Simulation summary

At the PBEsol level, monoclinic (P21/c) HfO2 with Ni on 9.38% of the cation sites and compensating vacancies on 4.69% of the O sites (stress-free, one quasi-random Hf29Ni3O61 cell) (remark: not checked against measurements; the gap is narrow, which makes responses unsure; an electronic state is unsure) shows a mean electronic dielectric constant of 5.01.
According to RPA+rSE@PBEsol//r2SCAN+rVV10, Hf(NMe2)4 adsorbed on bare Ge(100), with buckled dimers (p(2×2)) (molecularly adsorbed at 0.78 per nm²) (remark: not checked against measurements) has an adsorbate binding energy E_b (more negative = stronger binding) of -3.16 eV.
At the rev-vdW-DF2 on r2SCAN+rVV10 geometries level, single Mo atom on free-standing monolayer 1H-WS2 with one S of the top layer substituted by O (remark: not checked against measurements; from below, a trap on the path costs more to leave; assumes that the spin changes freely) shows an E_b(top→bottom) through the sheet, referenced to the landing site of 2.87 eV and a permeation barrier through the sheet from the lower side, relative to the adsorption site where the atom lands of 2.43 eV.
At the r2SCAN + a Boltzmann size-effect model level, AuAl (space group P2_1/m, No. 11) ((010) surface orientation, in-plane transport direction orthogonal to [100], no grain boundaries, purely diffuse surface scattering) (remark: not checked against measurements; its bulk resistivity comes from a calculation that missed its lab check) shows a 295 K resistivity of a square nanowire, 5 nm × 5 nm cross-section of 19.9 μΩ·cm, a 295 K resistivity of a square nanowire, 10 nm × 10 nm cross-section of 13.9 μΩ·cm and a 295 K resistivity of a square nanowire, 20 nm × 20 nm cross-section of 10.9 μΩ·cm.
According to r2SCAN, an O atom (bonded to 2 Ga and 1 Zn; 2.76 Å from the defect) (the higher in coupling of 2 such) at an O vacancy (charge 0; the missing O was bonded to 2 Ga and 2 Zn; nearest metals Ga at 1.4 Å, Ga at 1.6 Å, Zn at 2.1 Å, Zn at 2.6 Å and Ga at 3.4 Å) in amorphous Ga-Zn oxide (Ga:Zn = 2:1) (remark: such values missed their lab check; a learned potential made the glass) has a ¹⁷O quadrupolar coupling constant C_Q of 6.29 MHz and a quadrupole asymmetry parameter η of 0.35.
According to rev-vdW-DF2, the reaction PH3* → PH2* + H* on Al/Rh-terminated RhAl(110) (remark: not checked against measurements) has a reaction energy relative to isolated adsorbed species, without coadsorbate interactions of -0.61 eV.
According to r2SCAN+rVV10//rev-vdW-DF2, CH3CH2CH adsorbed on Si-terminated HfSi(210) (axes b < c < a) (remark: the same calculation in rev-vdW-DF2 missed its lab check) has a formation energy (reference species: CH4(g), H2(g)) of 1.70 eV.
At the DD-RSH-CAM level, Ga on Ge's site in GeSi3 (space group P-4m2) (an ordered alloy) (remark: may be too deep; this method missed its lab check) shows an acceptor ionization energy (0/-) of 0.23 eV and a (0/-) charge transition level below the CBM of 0.66 eV.